PET-OMat-S (machine-learned potential) run on Cd4S3Te (space group P3m1), Sb substituting for S (site 2 of 3), 1 in 12 finished: ΔE_sub = 1.98 eV
MACE-MPA-0 (machine-learned potential) run on monoclinic AsTaO₄ (space group Pc, #7) finished: atomic volume = 13.5 Å^3/atom